Computed values

Calculations on a (11-20) slab of PdCo3Ti4 (R-3m) (4.2-Å-thick slab) with EAM (force field) yield an E_surf of 1.60 J/m².
With GGA-PBEsol, we obtain for the (100) surface of FeCoPtNi (I-4m2) (3.7 Å film) (remark: doubtful) a spin polarization P close to the Fermi level of -61.47 %.
Calculations on a neutral Se-on-Te antisite in a sheet of In2SSeTe (35-atom simulation cell) with TM (remark: doubtful) yield a vacuum work function of 5.31 eV.
With r²SCAN+SOC, we obtain for the (100) surface of LaAg2Sn2 (I4/mmm) (9.0 Å film) (remark: doubtful) a N(E) within ~0.2 eV of EF of 0.545 states/eV per atom.
Calculations on substitutional Al on the In site (next to 4 Po) in In2AgPo3At (P1) (1 of 8 replaced) with GGA-PBEsol yield an energy of substitution of -0.08 eV.
Calculations on the neutral vanadium vacancy in V2Ti (Fd-3m) (24-atom simulation cell) with optB88-vdW yield a N(E) within ~0.4 eV of EF of 1.582 states/eV per atom.
With GGA-PBEsol, we obtain for the (110) surface of ZrIrCuAl (F-43m) (8.9 Å film) a N(E) within ~0.2 eV of EF of 0.605 states/eV per atom.
With HSE, we obtain for substitutional Sn on the Sb site (next to 4 Ga) in AlGa2Sb3 (P31m) (1 of 18 replaced) a computed widest gap in the density of states around EF of 0.684 eV and a computed HOMO-LUMO energy gap ΔEHL of 0.000 eV.
Calculations on a (100) slab of CuRh8 (I4/mmm) (8.0-Å-thick slab) with r²SCAN yield an E_surf of 2.50 J/m².
With r²SCAN, we obtain for a (11-20) slab of MoW2Ta2 (R-3m) (9.0-Å-thick slab) a mean nearest-neighbor separation of 2.706 angstrom, a slab thickness between the outermost nuclei of 6.890 angstrom and a minimum atomic pair distance r_min of 2.686 angstrom.
Calculations on the neutral Pd vacancy (10-fold site) in Sn2Pd6P (P31m) (27-atom simulation cell) with GGA-PBEsol yield a N(E) within ~0.4 eV of EF of 0.283 states/eV per atom.
Calculations on a (010) slab of CdCs2AsH (P21/m) (6.7-Å-thick slab) with GGA-PBEsol yield an E_surf of 0.31 J/m².
Calculations on substitutional Zn on the Sn site (next to 2 Bi, 6 Sc and 4 Sn) in BiSn3Sc2 (I41/amd) (1 of 12 replaced) with PET-OMat-S (machine-learned potential) yield an energy of substitution of 0.42 eV.
Calculations on a (110) slab of Pt8Mg (I4/mmm) (17.6-Å-thick slab) with rev-vdW-DF2 yield a N(E) within ~0.2 eV of EF of 1.077 states/eV per atom.
With r²SCAN, we obtain for Cr substituting for Si (site 2 of 2) in two-layer pseudowollastonite (CaSiO3) (C2/c) (1 in 6) (remark: doubtful: two programs disagree under PBEsol) a maximum local spin moment of 1.566 μ_B.
With GGA-PBEsol, we obtain for the neutral B vacancy (site 1 of 2) in huntite-type Al3TmB4O12 (40-atom simulation cell) an average outward displacement of the defect's nearest neighbors of 0.016 angstrom and a largest host-atom relaxation distance of 0.032 angstrom.
Calculations on RuCo3 (P-6m2) with optPBE-vdW (remark: doubtful: it includes the strain energy of another functional's geometry) yield a formation energy from the elements of 0.13 eV/atom.
Calculations on a neutral Ti-on-Hf antisite in TaTi4Hf3N8 (R-3m) (32-atom simulation cell) with r²SCAN yield a N(E) within ~0.4 eV of EF of 0.395 states/eV per atom.
With GGA-PBEsol, we obtain for a (11-20) thin film of AlAuTi (thickness ≈ 11 Å, Sn substituted for the outermost Al) a mean nearest-neighbor separation of 2.645 angstrom, a vertical distance between the top and bottom atoms of 9.389 angstrom and a nearest-neighbour separation between a substitutional atom and the host film of 2.766 angstrom.
Calculations on a neutral W-on-Ta antisite in Mo5W2Ta (I4/mmm) (32-atom cell, chemical potentials of the pure elements) with r²SCAN+SOC yield a defect formation enthalpy ΔHf of 0.57 eV.
With PET-OMAD-S (machine-learned potential), we obtain for a (101) slab of SnTiZr (P4/nmm) (10.6-Å-thick slab) an E_surf of 2.03 J/m².
With HISS, we obtain for a (010) slab of In2AgNi (Imm2) (4.3-Å-thick slab) a computed band-gap energy of 0.00 eV.
Calculations on substitutional Br on the Se site (site 6 of 8) in Ta2ZrHfSe8 (Cm) (1 of 16 replaced) with r²SCAN+rVV10 yield an energy of substitution of -0.34 eV.
Calculations on substitutional Bi on the Ti site (14-fold site) in NiTi2 (Fd-3m) (1 of 16 replaced) with optB86b-vdW (remark: doubtful: it includes the strain energy of another functional's geometry) yield an energy of substitution of 0.09 eV.